isolated neutral Rb–La diatomic system, collision treated classically, repulsive wall only, lowest state found, as a function of relative translational energy / scalar-relativistic CCSD(T) (remark: not checked against measurements) / momentum-transfer cross section at 100 eV: 6.02 Å² / momentum-transfer cross section at 300 eV: 3.61 Å²
hydroxylated wurtzite ZnO(0001) (5.6 bridging OH/nm²), Zr atom (in Cl3Zr; bonded to 3 Cl, and to 2 O of the surface) of the adsorbed product of the step O-H* + ZrCl4 → O-ZrCl3* + HCl, adsorbed at an areal density of 0.92/nm² / r²SCAN on r²SCAN+rVV10 geometries (remark: the slab has an unscreened polarization field; the product may have lower forms) / ground-state Bader charge of Zr: 2.45 e